amorphous HfF4, reaction Hf* + 4 F* + 4 H2(g) → Hf vacancy + HfH4(g) + 4 HF(g) at a top Hf atom (originally bonded to 6 F), 1.39 nm² cell by HSE06-D3(BJ)//r2SCAN+rVV10 (remark: r2SCAN+rVV10 missed its lab check on which materials etch; one site of one small amorphous model) => overall reaction energy per atom removed 11.53 eV
diamond-cubic Ge in Fd-3m, Si on Ge's site next to interstitial H, at the measured lattice, charge 0, spin 1/2, about C3v symmetry, nucleus: Ge with 4 Ge at 2.44 to 2.45 Å, 7.66 Å from the atom with the most spin, mean of 3 alike by r2SCAN on HSE06 geometries (remark: this charge is never the stable one; probably depends on the cell's size) => net spin on the atom (in its Voronoi cell) 0.008 electrons
(0001)-oriented β-Si3N4 with 6.0 NH2 and 6.0 NH surface species per nm², band of the rock of CH3 bonded to N (the 3rd highest in wavenumber of 3 such; 2 modes per cell) at the reacting site after the step N-H* + Mo(NtBu)2(NMe2)2 → N-Mo(NtBu)2(NMe2)* + HNMe2, lateral cell size 1.5 nm² by r2SCAN+rVV10 (remark: such values missed their lab check in r2SCAN+rVV10; the product may have lower forms) => harmonic wavenumber (intensity-weighted mean) 1075 cm-1, harmonic wavenumber with D in place of H 830 cm-1
low-density a-InGaZnO4 model with ρ = 4.75 g·cm⁻³, O atom (neighbours Zn at 1.86 Å (which has 3 O), Ga at 1.93 Å (4 O), Ga at 1.98 Å (5 O); 3.73 Å from the defect) at an O vacancy (charge +2; the missing O was bonded to 2 In and 1 Zn; nearest metals In at 2.5 Å, Zn at 2.6 Å, In at 2.7 Å, Ga at 3.3 Å and Ga at 3.6 Å), broadening width 1 eV, energies corrected to reproduce the experimental peak in ZnO by r2SCAN with half a core hole (remark: such values missed their lab check; a learned potential made the glass; the structure isn't a minimum in HSE06; includes a lasting rearrangement of the glass) => onset of the O K-edge absorption (where the cross-section reaches 0.25 Mb) 531.90 eV, centroid of the O K-edge absorption (over 528 to 548 eV) 538.84 eV, peak energy of the O K-edge absorption (1st of 3 peaks) 535.2 eV, peak energy of the O K-edge absorption (2nd of 3 peaks) 540.8 eV, peak energy of the O K-edge absorption (3rd of 3 peaks) 543.1 eV
second intermediate in the aqueous cleavage of the Si-O bond of Si(OH)3-OGe(OH)3 (a cluster model of SiGe's oxide) by HF with H3PO4, 3 further explicit waters, etchant at 1 mol/L, its parts already together, associative path; at this point: adduct by ωB97M-V/SMD//B3LYP-D4 => Si-O Wiberg bond order (bond to the leaving group) 0.38, intrinsic atomic orbital charge on the central Si 1.94 e, intrinsic atomic orbital charge on the leaving O -0.81 e, Si-F Wiberg bond order (new bond) 0.54
(100) crystal plane of beta-phase ZrF4, as a surface, reaction Zr* + 4 F* + en(g) → Zr vacancy + ZrF4(en)(g) (en = ethylenediamine) at a top Zr atom (originally bonded to 6 F), lateral cell area of 1.54 nm² by rev-vdW-DF2//r2SCAN+rVV10 (remark: not checked against measurements) => overall reaction energy per atom removed 0.88 eV
Al3 Cu2 in P-3m1, #164, freestanding (0001) thin film (t = 2 nm), [1-100] transport at 300 K, 20 atomic layers, two Al-terminated surfaces with an as-cut outer Al–Cu interlayer distance of 0.95 Å by PBEsol on rescaled r2SCAN geometries (remark: not checked against measurements; run without spin, though it may be magnetic) => ballistic conductance per width (Fermi level shifted by -0.2 eV) 15.7 G₀/nm, ballistic conductance per width (Fermi level shifted by -0.1 eV) 15.6 G₀/nm, ballistic conductance per width (Fermi level shifted by +0.1 eV) 15.7 G₀/nm, ballistic conductance per width (Fermi level shifted by +0.2 eV) 15.1 G₀/nm
H2(ads) → 2 H(ads) on the Ru(10-15) surface with a preadsorbed dmbd coverage of 1.8 nm⁻², 1.69 nm² cell, dmbd: 2,3-dimethylbutadiene by r2SCAN+rVV10//rev-vdW-DF2 (remark: the same calculation in rev-vdW-DF2 missed its lab check on clean surfaces' barriers; no saddle was found on the path; the clean surface's cell may differ in width) => energy of the proposed path's top less that on the clean surface, both relative to the gas -0.01 eV
In-Ga-O in the amorphous phase (In:Ga at. ratio 1:2), Ga atom (bonded to 6 O; to 5 O without the defect; 2.91 Å from the defect) at interstitial H (charge -1; as a hydroxyl; nearest metals In at 2.5 Å, In at 2.5 Å, In at 2.5 Å, Ga at 2.9 Å and Ga at 3.1 Å) by HSE06 on r2SCAN geometries (remark: such values missed their lab check; a learned potential made the glass; metals trap two of the electrons, and in HSE06 such forms are almost never as stable as charge +1; includes a lasting rearrangement of the glass; the sign means little, as η is near 1) => quadrupole coupling C_Q of ⁷¹Ga -12.8 MHz
Ga-Zn-O in the amorphous phase (Ga:Zn at. ratio 2:1), Zn atom (bonded to 3 O; to 4 O without the defect; 1.75 Å from the defect) at an O vacancy (charge 0; the missing O was bonded to 2 Ga and 1 Zn; nearest metals Ga at 1.6 Å, Zn at 1.8 Å, Ga at 2.3 Å, Ga at 2.5 Å and Zn at 3.4 Å) by DFT (r2SCAN) (remark: not checked against measurements; a learned potential made the glass; with the core hole its sign may differ) => initial-state Zn 1s binding-energy shift (relative to its element's mean in the defect-free film) -0.14 eV, initial-state Zn 1s binding-energy shift (relative to the same atom without the defect) 0.45 eV
CuAl in C2/m, H at a vacancy of Cu near Cu on Al's site, replacing one 4i Al atom whose nearest neighbor is Cu at 2.43 Å, cell with β = 125° by r2SCAN + defect scattering theory (remark: not checked against measurements) => residual resistivity in the dilute limit (averaged over directions) 8.04 μΩ cm per at.%, residual resistivity in the dilute limit (along a) 9.50 μΩ cm per at.%, residual resistivity in the dilute limit (along b) 7.09 μΩ cm per at.%, residual resistivity in the dilute limit (along c) 6.22 μΩ cm per at.%
WSe2, recoiling W atom, 2H polytype, bonded to 6 Se, 150-atom cell at 0 K, at r2SCAN+rVV10's lattice, kicked about 3° off [0001], 48° from pointing at a bonded neighbour, on a line that passes 0.2 Å from the Se atom 4.9 Å ahead, one trajectory after a recoil of 17.2 eV by DFT (r2SCAN) (remark: not checked against measurements) => potential energy over the perfect crystal's (at the trajectory's highest frame) 14.12 eV
In-Ga-O in the amorphous phase (In:Ga at. ratio 1:5), O atom (of a hydroxyl; neighbours Ga at 2.00 Å (which has 5 O), In at 2.23 Å (6 O), Ga at 2.26 Å (6 O); H at 0.981 Å; 0.98 Å from the defect) at interstitial H (charge +1; as a hydroxyl; nearest metals Ga at 2.4 Å, Ga at 2.6 Å, Ga at 2.7 Å, In at 2.8 Å and In at 2.9 Å) by DFT (r2SCAN) (remark: not checked against measurements; a learned potential made the glass; without the cell's charged background, about 0.2 eV higher per unit of positive charge; with the core hole its sign may differ) => initial-state O 1s binding-energy shift (relative to its element's mean in the defect-free film) 0.73 eV, initial-state O 1s binding-energy shift (relative to the same atom without the defect) 1.29 eV
zinc-blende GaAs in F-43m, C on As's site next to interstitial Li, charge 0, C3v symmetry, local vibrational mode: the 2nd highest of 4, 2-fold degenerate by DFT (r2SCAN) => share of the mode's kinetic energy (on the defect's C) 0.94
Gd-substituted Pbca Hf0.75Zr0.25O2 (antipolar orthorhombic), Gd/(all cations) = 12.5%, compensating O vacancy site fraction = 3.12%, zero pressure, one Hf21Zr7Gd4O62 SQS by DFT (LDA) (remark: not checked against measurements) => energy relative to the polar Pca21 phase -0.6 meV per formula unit
amorphous multicomponent oxide with In, Ga and Zn cations in a mole ratio of 2:3:1, In atom (with a share of the trapped electrons; neighbours O at 2.17, 2.21, 2.23 and 2.28 Å; nearest metal In at 2.85 Å; 1.71 Å from the defect) at an O vacancy (charge 0; the missing O was bonded to 3 In and 1 Ga; nearest metals In at 1.7 Å, In at 2.3 Å, Ga at 2.5 Å, Ga at 2.8 Å and In at 2.8 Å) by DFT (r2SCAN) (remark: such values missed their lab check, which had only other elements; a learned potential made the glass) => quadrupole coupling C_Q of ¹¹⁵In 275 MHz, field-gradient asymmetry η 0.35
bixbyite In2O3 in Ia-3, Os on In's site, on the In site with 6 O neighbours at a mean 2.19 Å, net spin 2 μB at charge +3 and 3 μB at charge +2, in a metastable form at charge +2 by HISS (remark: this method missed its lab check) => transition level above valence band (+3/+2) 1.19 eV, transition level below conduction band (+3/+2) 2.35 eV
amorphous In-Ga oxide (In:Ga = 2:1), O atom (bonded to 2 In and 1 Ga at 1.87 to 2.12 Å), defect-free, quenched sample 3 by DFT (r2SCAN) (remark: such values missed their lab check; a learned potential made the glass) => quadrupole coupling C_Q of ¹⁷O 4.90 MHz, field-gradient asymmetry η 0.24
Al3 Os2 in I4/mmm, #139, freestanding (101) thin film (t = 0.67 nm), 11-atomic-layer slab with two Al-terminated surfaces, each cleaved 0.59 Å above the underlying Al layer by DFT (r2SCAN) => relaxed interlayer spacing (layers 1 and 2 from the top) 0.320 Å, relaxed interlayer spacing (layers 2 and 3 from the top) 0.648 Å, relaxed interlayer spacing (layers 3 and 4 from the top) 0.428 Å
near-interface arsenic vacancy in the Al2O3/In-terminated InAs(001) stack, 8.2 Å into the InAs from interface 2, the lower cation-terminated (001) face of InAs against Al2O3, at a site bonded to 4 In, Fermi level at the VBM of InAs, against grey As by DFT (r2SCAN) (remark: one site in one model; not checked against measurements) => formation energy (charge +3) 2.81 eV, formation energy (charge +2) 2.85 eV, formation energy (charge +1) 2.35 eV, formation energy (charge 0) 2.83 eV, formation energy (charge -1) 3.14 eV
product complex of the gas-phase protolysis Hf(N(CH3)2)4 + CH3CH(CH3)OH → Hf(CH3CH(CH3)O)(N(CH3)2)3 + HN(CH3)2, spin singlet by ωB97X-D3(BJ) => entropy at 298 K and 1 bar relative to the separated reactants -198.0 J/(mol K), total Hirshfeld charge on the first reactant's atoms 0.12 e
bare monoclinic HfO2(001), surface Hf atom (bonded to 5 O, and to Cl of the adsorbate; 0.7 Å below the adsorbate-free surface's top heavy atom) beside reacted TaCl5 (split into Cl4Ta (on Hf and O) and Cl (on Hf)), coverage 0.95 per nm² by r2SCAN ΔSCF on r2SCAN+rVV10 geometries (remark: its lab check passed, but had no case like this; the surface is metastable, as it has a lower form; its calibration, in a metal, may not carry over; other products may be lower; less sure for a transition metal in a compound) => core-level Hf 4f7/2 binding energy (from the vacuum level of the adsorbate-free surface, calibrated to one measured line) 22.31 eV
Si0.5Ge0.5(100) with Si–OH and Ge–H on every dimer, alternating sides along the dimer row, adsorbed product of the step O-H* + SiH3(NiPr2) → O-SiH3* + HNiPr2, 0.82 nm⁻² coverage by r2SCAN on r2SCAN+rVV10 geometries (remark: one random arrangement of the alloy; the product may have lower forms) => shift of the vacuum level by the adsorbate (relative to the adsorbate-free surface) 0.15 eV
monoclinic As2Se3 in P21/c, Cr on As's site, on the 4e site with 3 Se neighbours at a mean 2.42 Å by DD-RSH-CAM (remark: this method missed its lab check on levels) => zero phonon line (electron capture at charge 0) 1.19 eV, relaxation energy (electron capture at charge 0) 0.33 eV, mean phonon energy (electron capture at charge 0) 25 meV, lower bound on the Huang Rhys factor (electron capture at charge 0) 13.5, classical barrier to nonradiative capture (electron capture at charge 0) 0.56 eV, emission peak if radiative (electron capture at charge 0) 0.86 eV